Calculated properties

Task: estimate the r2SCAN result for KLaHfTiO₆ (F4̄3m) (pressure: 12 GPa) (remark: doubtful).
Answer: electron effective mass m* 0.62 m0

Q: What does PBE give for cesium (Im3̄m) (-3% equibiaxial strain in (111))?
A: The density of electronic states g(E) within roughly 0.2 eV on either side of the Fermi level is 1.265 states/eV per atom, the Fermi-surface average of v_F is 5.428 10⁵ m/s and the mean biaxial stress (tension positive) is -0.103 GPa.

Task: estimate the PET-OMat-S (machine-learned potential) result for lithium zinc antimonide (P6₃mc) (uniaxial ε_[010] = +2.4%, ε_⊥ = 0).
Answer: strain energy 2.838 meV/atom and uniaxial tensile stress (negative in compression) 1.772 GPa

Q: What does SevenNet-l3i5 (machine-learned potential) give for Hf6BiSb (P-6m2)?
A: The G_VRH is 15.17 GPa, the aggregate Young's modulus Y (VRH) is 43.53 GPa, the c11 is 125.5 GPa, the c12 is 103.8 GPa, the c13 is 92.56 GPa and the c33 is 186.7 GPa.

Q: What does PET-OMAD-S+D3(BJ) (machine-learned potential) give for In₄SbAs₂P (P4̄2m)?
A: The bulk modulus K is 57 GPa.

Q: What does HSE06@PBE give for Cs2HgS2 (Pbam) (+2.4% biaxial strain in the (010) plane)?
A: The calculated minimum direct band gap is 3.360 eV.

Q: What does LDA give for CoPt₃Si₄ (Pm) (remark: doubtful: it includes the strain energy of another functional's geometry)?
A: The E_form is -0.7 eV atom⁻¹.

Task: estimate the PBEsol result for cubic LAO (remark: doubtful).
Answer: hole effective mass (harmonic mean over directions) 0.887 m0